Simulation summary

When Ti on Ga's site near the interface of amorphous HfO2 on amorphous InGa3Zn2O8 (3.0 Å into the amorphous InGa3Zn2O8 from interface 1) is calculated with HISS (remark: one site in one model; shallow levels aren't counted), the charge state stable throughout the band gap of amorphous InGa3Zn2O8 is 1 e.
When oxygen vacancy (V_O) close to the interface between amorphous Al2O3 and amorphous InGa3Zn2O8 (3.0 Å into the amorphous Al2O3 from interface 1, at a site bonded to 3 Al) is calculated with hybrid DFT (HSE06) (remark: one site in one model; shallow levels aren't counted; a nearby site is lower; a lower state of another sort isn't counted; a lower structure may be missing), the charge state stable throughout the band gap of amorphous InGa3Zn2O8 is 2 e.